compound	space group	expt.	method	remark	result
NaPF6	P21/c	-	HSE06 hybrid DFT	-	computed minimum direct band gap 10.09 eV
CaAlSiH	P3m1, No. 156	-	r2SCAN meta-GGA	-	computed bandgap energy 0.6 eV
ordered RbI0.8Br0.2	Amm2, No. 38	-	r2SCAN+rVV10	-	formation enthalpy -1.7 eV per atom
DySeF	P4/nmm, No. 129	-	r2SCAN meta-GGA	4f levels left out	computed bandgap energy 1.4 eV
MnRuRhP	P4/nmm, No. 129	-	r2SCAN meta-GGA	-	volume per atom 13 Å3/atom
Sr2Ni3Sn3O12	C2, No. 5	-	r2SCAN meta-GGA	-	volume per atom 14 Å3/atom
Heusler Ni2NbGa	-	-	GGA-PBE	-	magnetization M 0.0 μB per atom
LiSbSiO4	P21	-	r2SCAN+U	-	mass density 3.85 g/cm³; signed distance to the hull of all other phases (positive above) 54 meV atom⁻¹
W3Fe2SiC3	Amm2, No. 38	-	r2SCAN meta-GGA	-	formation enthalpy 0.0 eV per atom
SrAcAsTe	P4/nmm, No. 129	-	r2SCAN+rVV10	-	formation enthalpy -1.9 eV per atom
BaCuSb	P63/mmc	-	HSE06 hybrid DFT	-	computed bandgap energy 0.3 eV
NaAgTe	P-6m2, No. 187	-	r2SCAN meta-GGA	-	formation enthalpy -0.6 eV per atom
GdAg2Zn	Fm-3m	-	r2SCAN meta-GGA	-	magnetization M 1.9 μB per atom
Li2ReIrB2	Fdd2	-	r2SCAN meta-GGA	-	magnetization M 0.1 μB per atom
CuNiCl3	Cmc21, No. 36	-	r2SCAN+U	-	maximum altermagnetic splitting ΔE_max 0.07 eV; average altermagnetic spin splitting 0.005 eV; energy gain of the most stable altermagnetic configuration over the lowest non-altermagnetic one 1.8 meV per magnetic atom
CaHF3	Pna21, No. 33	-	GGA-PBE	-	mass density 2.77 g/cm³; signed distance to the hull of all other phases (positive above) 36 meV atom⁻¹; cohesive energy of the solid 4.51 eV per atom
ZrBeB	P63/mmc	-	r2SCAN meta-GGA	-	mass density 5.24 g/cm³; signed distance to the hull of all other phases (positive above) 7 meV atom⁻¹; cohesive energy of the solid 5.86 eV per atom; N(E_F) 0.36 per eV per atom
PrLuO3 perovskite	-	-	GW (G₀W₀@r2SCAN)	4f levels left out	computed bandgap energy 6.7 eV
KBaRuH7	P-421m, No. 113	-	r2SCAN meta-GGA	-	formation enthalpy -0.4 eV per atom
infinite-layer SrFeO2	-	-	GGA-PBE	-	computed bandgap energy 0.0 eV
Li2MgSiSe4	Pmn21, No. 31	-	r2SCAN+rVV10	-	formation enthalpy -1.1 eV per atom
LiOsMoO6	P321, No. 150	-	r2SCAN meta-GGA	-	computed minimum direct band gap 0.17 eV
paraelectric lithium metatantalate	-	LiTaO3 (R3c): band gap = 4.8 eV	HSE06 hybrid DFT	-	computed bandgap energy 4.8 eV
Rb2HgO2	I4/mmm, No. 139	-	GGA-PBE	-	mass density 5.19 g/cm³; signed distance to the hull of all other phases (positive above) -249 meV atom⁻¹; cohesive energy of the solid 2.64 eV per atom